DFT results

| Compound | Case | Method | Remark | Result |
|---|---|---|---|---|
| amorphous Ga-Zn oxide (Ga:Zn = 5:1) | Ga atom (neighbours O at 1.82, 1.83, 1.86 and 1.88 Å; nearest metal Ga at 2.82 Å; 1.96 Å from the defect) at an O vacancy (charge +2; the missing O was bonded to 3 Ga; nearest metals Ga at 2.0 Å, Ga at 2.1 Å, Ga at 2.7 Å, Ga at 2.7 Å and Zn at 3.2 Å) | DFT-r2SCAN | such values missed their lab check; a learned potential made the glass | C_Q (e²qQ/h) of ⁷¹Ga -20.5 MHz; quadrupolar asymmetry parameter ηQ 0.76 |
| amorphous Ga-Zn oxide (Ga:Zn = 2:1) | Ga atom (bonded to 4 O at 1.81 to 1.87 Å) (the highest in coupling of 4 such), defect-free, quenched sample 6 | DFT-r2SCAN | such values missed their lab check; a learned potential made the glass | C_Q (e²qQ/h) of ⁷¹Ga -13.1 MHz; quadrupolar asymmetry parameter ηQ 0.59 |
| amorphous Ga2O3 (a-Ga2O3) | Ga atom (bonded to 5 O; 2.80 Å from the defect) at interstitial H (charge +1; as a hydroxyl; nearest metals Ga at 2.5 Å, Ga at 2.5 Å, Ga at 2.6 Å, Ga at 2.8 Å and Ga at 2.8 Å) | DFT-r2SCAN | such values missed their lab check; a learned potential made the glass | C_Q (e²qQ/h) of ⁷¹Ga 21.9 MHz; quadrupolar asymmetry parameter ηQ 0.12 |
| a-In-Ga-O (cation ratio In:Ga = 1:5) | Ga atom (bonded to 4 O; 3.58 Å from the defect) at an O vacancy holding two H (charge 0; as two H on metals; the missing O was bonded to 1 In and 2 Ga; nearest metals Ga at 1.6 Å, Ga at 2.1 Å, In at 2.4 Å, Ga at 3.2 Å and Ga at 3.6 Å) | LAK on r²SCAN geometries | such values missed their lab check; a learned potential made the glass | C_Q (e²qQ/h) of ⁷¹Ga 21.7 MHz |
| a-Ga-Zn-O (cation ratio Ga:Zn = 1:1) | Ga atom (bonded to 4 O at 1.81 to 1.87 Å) (the 3rd highest in coupling of 3 such), defect-free, melt-quenched sample 8 | HSE06 on r²SCAN geometries | such values missed their lab check; a learned potential made the glass | C_Q (e²qQ/h) of ⁷¹Ga 9.4 MHz |
| amorphous In-Ga oxide (In:Ga = 3:1) | Ga atom (bonded to 5 O at 1.86 to 2.03 Å), defect-free, quenched sample 7 | DFT-r2SCAN | such values missed their lab check; a learned potential made the glass | C_Q (e²qQ/h) of ⁷¹Ga 24.1 MHz; quadrupolar asymmetry parameter ηQ 0.56 |
| a-In-Ga-O (cation ratio In:Ga = 2:1) | Ga atom (bonded to 5 O at 1.88 to 2.02 Å), defect-free, melt-quenched sample 7 | HSE06 on r²SCAN geometries | such values missed their lab check; a learned potential made the glass | C_Q (e²qQ/h) of ⁷¹Ga 15.2 MHz |
| a-InGaZnO (In:Ga:Zn = 1:3:6) | Ga atom (bonded to 4 O; 3.63 Å from the defect) at interstitial H (charge -1; as a hydroxyl; nearest metals Zn at 2.4 Å, Ga at 2.4 Å, Zn at 2.5 Å, Zn at 2.6 Å and Ga at 2.6 Å) | LAK on r²SCAN geometries | such values missed their lab check; a learned potential made the glass; metals trap two of the electrons, and in HSE06 such forms are almost never as stable as charge +1; includes a lasting rearrangement of the glass | C_Q (e²qQ/h) of ⁷¹Ga 12.0 MHz |